Simulation summary

Calculations on the gas-phase dissociative ionization e⁻ + WCl5(NCMe) → WCl5 + MeCN⁺ + 2 e⁻ (NCMe: acetonitrile) with ωB97M-V//ωB97X-D3(BJ) (remark: not checked against measurements) yield a reaction threshold energy from thermochemistry at 0 K of 12.68 eV.
Calculations on an O atom (bonded to 4 Zn; 3.39 Å from the defect) at an O vacancy (charge 0; the missing O was bonded to 1 Ga and 2 Zn; nearest metals Ga at 1.5 Å, Zn at 1.6 Å, Zn at 2.0 Å, Ga at 3.1 Å and Zn at 3.6 Å) in amorphous ternary oxide containing gallium and zinc in a mole ratio of 1 to 2 with LAK on r2SCAN geometries (remark: such values missed their lab check; a learned potential made the glass) yield a ¹⁷O C_Q of 2.10 MHz.